First-principles data

crystal & theory & remark & result \\
\hline
tetragonal TiAl (110) grown on chalcopyrite CuAlTe2 (110) & r2SCAN+rVV10 & - & shortest nearest-neighbour distance across the interface 2.57 Å; dipole potential step across the interface -0.291 eV \\
film of tetragonal AlInP2 (100) [zincblende (110)] on tetragonal CuInS2 (110) & r2SCAN+rVV10 with HSE06 band edges & - & hole barrier from AlInP2 into CuInS2 0.109 eV; electron barrier from CuInS2 into AlInP2 1.11 eV \\
cubic Fe (110)/chalcopyrite CuInTe2 (110) contact, fit 2 & r2SCAN+rVV10 with HSE06 band edges & this method failed a lab check: a barrier's change between two metals on one substrate & Ec − EF at the interface 0.347 eV; EF − Ev at the interface 0.485 eV \\
chalcopyrite MgSnAs2 & DFT (r2SCAN) & - & modulus of elasticity in shear 25 GPa; Young's modulus 65 GPa \\
β-(AlxIn1−x)2O3 (x = 0.75)/β-(AlxGa1−x)2O3 (x = 0.25) interface, (001) orientation, at the in-plane lattice constant of β-Ga2O3 & a dielectric-dependent hybrid+SOC & this method failed a lab check: barrier for holes & hole barrier from β-Al1.5In0.5O3 into β-Al0.5Ga1.5O3 -0.323 eV \\
rhombohedral NaYS2 (0001) grown on cubic CaS (100), fit 2 & r2SCAN+rVV10 & - & interfacial work of separation 0.401 J m-2; shortest nearest-neighbour distance across the interface 2.60 Å; dipole potential step across the interface -0.950 eV \\
Pm-3m FeNi3(111) on P6422 TaSi2(0001) & r2SCAN+rVV10 & - & interfacial work of separation 4.75 J m-2; shortest nearest-neighbour distance across the interface 2.28 Å; ΔΦ (FeNi3 relative to TaSi2) 1.03 eV \\
P-3m1 Ti2O(01-11) on P41212 MgAs4(100), fit 2 & r2SCAN+rVV10 with HSE06 band edges & this method failed a lab check: a barrier's change between two metals on one substrate & Ec − EF at the interface 0.834 eV; EF − Ev at the interface 0.568 eV \\
TiGe2 on GaSb(001) & DFT (r2SCAN) & - & interfacial energy per unit area (γ_int) 1.05 J m-2 \\
fcc Pb (111) grown on hexagonal Ti2GaC (0001) & r2SCAN+rVV10 & - & interfacial work of separation 2.68 J m-2; shortest nearest-neighbour distance across the interface 2.83 Å; ΔΦ (Pb relative to Ti2GaC) -1.22 eV \\
hexagonal Ti (10-10) grown on rock-salt MgO (100) & r2SCAN+rVV10 & this method failed a lab check: work of separation & interfacial work of separation 1.77 J m-2 \\
fcc Pt (100) grown on spinel Co3O4 (100) & r2SCAN+rVV10 & - & shortest nearest-neighbour distance across the interface 1.96 Å; dipole potential step across the interface 0.193 eV \\